Computed values

compound	system	method	remark	result
shorted PbZr0.5Ti0.5O3-based FeCAP (P4mm phase, (001) orientation) with Pd(001) electrodes	16 cation planes thick, ending in (Zr,Ti)O2 below and PbO above, ordered alloy, fcc Pd strained to fit the film, single domain, polarized toward the top interface	TASK on r²SCAN+rVV10 geometries	the same calculation in HSE06 missed its lab check; sensitive to the k-mesh; sensitive to spin	electron Schottky barrier height with polarization pointing away from the interface 2.17 eV; electron barrier Φe at the interface with positive bound polarization charge 2.35 eV; hole injection barrier at the electrode from which the polarization points away 1.24 eV; depth of the valence-band maximum below the electrode Fermi level (P toward the interface) 1.05 eV
wurtzite-type Al0.67Sc0.33N(0001) capacitor with Ti-terminated TiN(111) electrodes at zero bias	8 cation planes thick, ordered alloy with zigzag chains of the rarer cation, rock-salt TiN strained to fit the film, single domain, with Mg in place of all the outermost cations at its top interface, polarized away from the top interface	PBEsol on r²SCAN+rVV10 geometries	the same calculation in HSE06 missed its lab check; the electrode is strained by up to 5.6%	electron Schottky barrier height with polarization pointing away from the interface 1.35 eV; electron barrier Φe at the interface with positive bound polarization charge 1.44 eV; hole injection barrier at the electrode from which the polarization points away 1.49 eV; depth of the valence-band maximum below the electrode Fermi level (P toward the interface) 1.40 eV
ferroelectric Pca2_1 HfO2(001) film sandwiched between Re(0001) electrodes under short-circuit conditions	8 cation layers, hexagonal close-packed Re strained into lattice match with the film, sharp-interface monodomain model, P relative to Fm-3m fluorite	LDA on r²SCAN+rVV10 geometries	the same calculation in HSE06 missed its lab check; the electrode is strained by up to 5.3%	electron Schottky barrier height with polarization pointing away from the interface 1.18 eV; electron barrier Φe at the interface with positive bound polarization charge 2.41 eV; hole injection barrier at the electrode from which the polarization points away 3.20 eV; depth of the valence-band maximum below the electrode Fermi level (P toward the interface) 1.97 eV
a shorted capacitor of polar (Pca21) Hf0.5Zr0.5O2 (001) between Ti-ended TiN(111) electrodes	8 cation planes thick, ordered alloy, rock-salt TiN strained to fit the film, abrupt single-domain model, polarization counted from cubic fluorite, with V in place of all the outermost cations and 1/2 O added for each outermost cation at its top interface, polarized away from the top interface	LDA on r²SCAN+rVV10 geometries	the same calculation in HSE06 missed its lab check; some inner layers became distorted; sensitive to spin	electron Schottky barrier height with polarization pointing away from the interface 1.89 eV; electron barrier Φe at the interface with positive bound polarization charge 0.42 eV; hole injection barrier at the electrode from which the polarization points away 2.10 eV; depth of the valence-band maximum below the electrode Fermi level (P toward the interface) 3.57 eV
shorted capacitor of polar (Pca21) Hf0.5Zr0.5O2 (001) on Ti-ended TiN(111) and under Au(111)	8 cation planes thick, ordered alloy, rock-salt TiN and fcc Au strained to fit the film, abrupt single-domain model, polarization counted from cubic fluorite, polarized away from the top interface	spin-polarized r²SCAN+rVV10 on geometries relaxed without spin	the same calculation in HSE06 missed its lab check; the film became distorted at an interface	electron Schottky barrier height with polarization pointing away from the interface 2.34 eV; electron barrier Φe at the interface with positive bound polarization charge 0.38 eV; hole injection barrier at the electrode from which the polarization points away 2.29 eV; depth of the valence-band maximum below the electrode Fermi level (P toward the interface) 4.24 eV
ferroelectric Pca2_1 ZrO2(001) film sandwiched between Mo(110) electrodes under short-circuit conditions	10-cation-plane slab, molybdenum in the bcc structure strained in plane to fit the ferroelectric, abrupt interfaces, no domain walls, polarization taken relative to the cubic CaF2-type phase	HSE06 band edges on the r²SCAN+rVV10 line-up	this method missed its lab check	electron Schottky barrier height with polarization pointing away from the interface 1.84 eV; electron barrier Φe at the interface with positive bound polarization charge 1.81 eV; hole injection barrier at the electrode from which the polarization points away 3.70 eV; depth of the valence-band maximum below the electrode Fermi level (P toward the interface) 3.73 eV
MFM capacitor at V = 0 (film: Pca21 Hf0.5Zr0.5O2 (001), both electrodes: TaN (111) with Ta termination)	abrupt-interface monodomain model, ordered alloy 8 cation planes thick, TaN (rock salt) epitaxially strained to the film, P vs. cubic fluorite, added O coverage of 1/2 per outermost cation at the upper interface, P toward the upper interface	PBEsol with a finer k-mesh on r²SCAN+rVV10 geometries	the same calculation in HSE06 missed its lab check; an electrode reconstructed	electron Schottky barrier height with polarization pointing away from the interface 0.82 eV; electron barrier Φe at the interface with positive bound polarization charge 0.94 eV; hole injection barrier at the electrode from which the polarization points away 3.23 eV; depth of the valence-band maximum below the electrode Fermi level (P toward the interface) 3.11 eV
a shorted capacitor of wurtzite Al0.67Sc0.33N (0001) between Mo(110) electrodes	8 cation planes thick, ordered alloy with zigzag chains of the rarer cation, bcc Mo strained to fit the film, single domain, with 1/3 F added for each outermost cation at its top interface, polarized toward the top interface	r²SCAN+rVV10	the same calculation in HSE06 missed its lab check	electron Schottky barrier height with polarization pointing away from the interface 1.01 eV; electron barrier Φe at the interface with positive bound polarization charge 1.37 eV; hole injection barrier at the electrode from which the polarization points away 2.31 eV; depth of the valence-band maximum below the electrode Fermi level (P toward the interface) 1.95 eV
ferroelectric Pca2_1 Hf0.5Zr0.5O2(001) film sandwiched between W(110) electrodes under short-circuit conditions	8-cation-plane ordered-alloy film, bcc W electrodes strained to the film's in-plane lattice, abrupt monodomain model, P referenced to cubic fluorite, top electrode's interfacial plane replaced by Ti, polarization directed away from the top interface	RPBE on r²SCAN+rVV10 geometries	the same calculation in HSE06 missed its lab check	electron Schottky barrier height with polarization pointing away from the interface 1.00 eV; electron barrier Φe at the interface with positive bound polarization charge 1.83 eV; hole injection barrier at the electrode from which the polarization points away 3.17 eV; depth of the valence-band maximum below the electrode Fermi level (P toward the interface) 2.35 eV
a shorted capacitor of wurtzite AlN (0001) between Ru(0001) electrodes	8 cation planes thick, hcp Ru strained to fit the film, abrupt single-domain model, with 2/3 N added for each outermost cation at its top interface, polarized toward the top interface	TASK on r²SCAN+rVV10 geometries	the same calculation in HSE06 missed its lab check	electron Schottky barrier height with polarization pointing away from the interface 3.96 eV; electron barrier Φe at the interface with positive bound polarization charge 3.84 eV; hole injection barrier at the electrode from which the polarization points away 2.05 eV; depth of the valence-band maximum below the electrode Fermi level (P toward the interface) 2.17 eV
a shorted capacitor of monoclinic (P21/c) HfO2 (001) between O-ended IrO2(100) electrodes	8 cation planes thick, clamped to the polar phase's lattice, twofold axis a along the polar phase's long axis, rutile IrO2 strained to fit the film, abrupt single-domain model	RPBE on r²SCAN+rVV10 geometries	the same calculation in HSE06 missed its lab check; the electrode is strained by up to 5.1%; an electrode reconstructed	conduction band offset from the electrode Fermi level, mean of both interfaces 2.42 eV; hole Schottky barrier φp (top and bottom interface average) 1.80 eV
wurtzite-type Ga0.67Sc0.33N(0001) capacitor with N-terminated HfN(111) electrodes at zero bias	tFE = 8 cation layers, ordered alloy (minority-cation zigzag chains), B1-HfN strained to match the FE, single domain, abrupt electrode/FE interfaces	PBEsol on r²SCAN+rVV10 geometries	the same calculation in HSE06 missed its lab check; an electrode reconstructed	electron Schottky barrier height with polarization pointing away from the interface 2.52 eV; electron barrier Φe at the interface with positive bound polarization charge 1.10 eV; hole injection barrier at the electrode from which the polarization points away 0.45 eV; depth of the valence-band maximum below the electrode Fermi level (P toward the interface) 1.86 eV
wurtzite-type Al0.86B0.14N(0001) capacitor with N-terminated TiN(111) electrodes at zero bias	8 cation layers thick, ordered alloy with zigzag minority-cation chains, rock-salt TiN strained to match the film, single domain	PBEsol with a finer k-mesh on r²SCAN+rVV10 geometries	the same calculation in HSE06 missed its lab check; an electrode reconstructed; an interface reacted	electron Schottky barrier height with polarization pointing away from the interface 3.19 eV; electron barrier Φe at the interface with positive bound polarization charge 3.15 eV; hole injection barrier at the electrode from which the polarization points away 1.26 eV; depth of the valence-band maximum below the electrode Fermi level (P toward the interface) 1.30 eV
WSi2(110)/wz-Al0.86B0.14N(0001)/WSi2(110) stack in short circuit	8 cation planes thick, ordered alloy with zigzag chains of the rarer cation, tetragonal WSi2 strained to fit the film, single domain	PBEsol with a finer k-mesh on r²SCAN+rVV10 geometries	the same calculation in HSE06 missed its lab check; an interface reacted	electron Schottky barrier height with polarization pointing away from the interface 2.57 eV; electron barrier Φe at the interface with positive bound polarization charge 2.10 eV; hole injection barrier at the electrode from which the polarization points away 1.81 eV; depth of the valence-band maximum below the electrode Fermi level (P toward the interface) 2.29 eV
short-circuited metal-ferroelectric-metal capacitor with (001)-oriented Pca21 Hf0.5Zr0.5O2 and CoSi2(110) electrodes	cation-ordered alloy, 8 cation planes thick, fluorite-structured CoSi2 coherently strained to the film, sharp interfaces, no domain walls, polarization with respect to cubic fluorite	PBEsol with a finer k-mesh on r²SCAN+rVV10 geometries	the same calculation in HSE06 missed its lab check	electron barrier Φe at the interface with positive bound polarization charge 1.70 eV
shorted Hf0.5Zr0.5O2-based FeCAP (Pca21 phase, (111) orientation) with Pt(111) electrodes	6 cation planes thick, ordered alloy, fcc Pt strained to fit the film, abrupt single-domain model, polarization counted from cubic fluorite, with 1 O removed for each outermost cation at its top interface, polarized away from the top interface	r²SCAN+rVV10	the same calculation in HSE06 missed its lab check	electron Schottky barrier height with polarization pointing away from the interface 1.62 eV; electron barrier Φe at the interface with positive bound polarization charge 2.38 eV; hole injection barrier at the electrode from which the polarization points away 3.00 eV; depth of the valence-band maximum below the electrode Fermi level (P toward the interface) 2.25 eV